DFT results

Compound & Space group & Case & Theory & Result \\
\hline
Ag2CdSiTeS3 & Cm & - & r2SCAN+rVV10 & bulk modulus 55 GPa \\
Ag2CdZn3Ga2Se8 & P1 & - & DFT-HSE06 & calculated least direct gap 1.81 eV \\
Sc5Se6 & C2/m, #12 & - & DFT-r2SCAN & phonon-limited resistivity at 300 K along the best direction in r2SCAN, with any correction for spin-orbit coupling 30.12 μΩ cm \\
NaBiGeTe3 & P3m1, #156 & - & r2SCAN+rVV10 & formation energy -0.4 eV/atom \\
BaAgP & P6_3/mmc, #194 & - & DFT-r2SCAN & net magnetic moment 0.0 μB/atom \\
Zn3BeS4 & I-42m, #121 & - & DFT-HSE06 & calculated least direct gap 4.05 eV \\
CaRu2SiC & Cmcm, #63 & - & DFT-r2SCAN & net magnetic moment 0.0 μB/atom \\
MgGaO(BO3) & Pnma, #62 & - & r2SCAN+rVV10 & shear modulus 83 GPa; Young's modulus 214 GPa \\
Na2HfTe3 & C2/m & - & DFT-r2SCAN & shear modulus 19 GPa; Young's modulus 47 GPa \\
shandite-type Ni3In2S2 & - & - & r2SCAN+rVV10 & volume 16 Å³/atom \\
MgAl2S4 & Cccm, #66 & - & DFT-r2SCAN & net magnetic moment 0.0 μB/atom \\
K2UO4 & I4/mmm, #139 & - & DFT-HSE06 & calculated band gap 3.9 eV \\
rock-salt GaTe & - & - & G₀W₀@r2SCAN & lifetime of electrons at 2 eV by G0W0 12.3 fs; inelastic mean free path of electrons at 2 eV by G0W0 8.6 nm; inelastic mean free path of electrons at 5 eV by G0W0 3.3 nm; lifetime of holes at 2 eV by G0W0 9.9 fs; inelastic mean free path of holes at 2 eV by G0W0 9.0 nm \\
braunite (Mn7SiO12) & - & - & r2SCAN+U & shear modulus 66 GPa; Young's modulus 178 GPa \\
1T-GeTe2 & P-3m1 & (0001) surface & r2SCAN+rVV10 & work function 5.1 eV \\
SrMg2N2 & P-3m1, #164 & - & DFT-HSE06 & calculated band gap 2.9 eV \\